- K₃CePu₂Se₆ in C2/m: r²SCAN+rVV10 ΔEf -1.90 eV per atom
- Na₅PuO₅ in C2/m: r²SCAN+U ΔEf -2.18 eV per atom
- LaZr5 in P-6m2: r²SCAN ΔEf 0.10 eV per atom
- Mg₅In₄Bi in P4/mmm: r²SCAN ΔEf -0.09 eV per atom
- CuAuTe₂ in I4̄2d: r²SCAN+rVV10 ΔEf 0.02 eV per atom
- Tl₂AgCeCl₆ in P2₁/c: r²SCAN+U ΔEf -1.68 eV per atom
- Li2AuSn2 in I41/amd: r²SCAN ΔEf -0.47 eV per atom
- K₂PtH₂F₈ in P2₁/c: r²SCAN ΔEf -2.16 eV per atom
- FrCrV₂O₇ in P2/c: r²SCAN+U ΔEf -2.37 eV per atom
- Tl₃PdF₆ in I4/m: r²SCAN ΔEf -1.78 eV per atom
- Pb₃VBr₂Cl₆ in C2/m: r²SCAN+U+rVV10 ΔEf -1.28 eV per atom
- CsTl₂AlF₆ in R3̄m: r²SCAN ΔEf -2.96 eV per atom